Calculated properties

| compound | system | functional | remark | IR intensity per cell with the field normal to the surface [km/mol] |
|---|---|---|---|---|
| (101)-oriented alpha-cristobalite SiO<sub>2</sub> with 4.9 surface NH<sub>2</sub> sites per nm² | band of the symmetric N-H stretch of weakly hydrogen-bonded NH2 bonded to Si (2 modes per cell) at the reacting site after the step N-H* + HfCl4 → N-HfCl3* + HCl, 1.6 nm² cell | rev-vdW-DF2 | not checked against measurements; one of several forms of this termination; the product may have lower forms | 7.8 |